Ir2MgMn (space group #123)
functional: r2SCAN
resistivity times mean free path along worst axis: 17.3 ×10⁻¹⁶ Ω m²

AlLa3Pt8 (space group #160)
functional: r2SCAN
resistivity times mean free path along worst axis: 23.3 ×10⁻¹⁶ Ω m²

Ga3In4Sr (space group #123)
functional: r2SCAN
resistivity times mean free path along worst axis: 41.4 ×10⁻¹⁶ Ω m²

YSc2 (space group Cm)
functional: r2SCAN
resistivity times mean free path along worst axis: 27.3 ×10⁻¹⁶ Ω m²
spin polarisation of current: 17 %